DFT results

HSE06 (relaxed in HSE06) predicts that interstitial H in amorphous InGaZnO$_4$ (cooling rate of 3 × 10¹² K/s) (structure 4, 168 atoms per cell, E$_F$ = E$_C$, μ = ½E(H$_2$)) (remark: a learned potential made the glass; the activation energy is too high, to judge by measurements) has an E$_f$ + E$_m$ (lowest formation energy, long-range migration barrier), q = +1 of 0.36 eV.